[PBEsol] chlorine atom replacing ruthenium at the Σ3 [1-10](111) symmetric tilt grain boundary in RuAl of CsCl type, 1 solute atom per 0.62 nm² (remark: not checked against measurements): segregation energy from a substitutional site in bulk RuAl (negative if bound) (most stable site) = -1.05 eV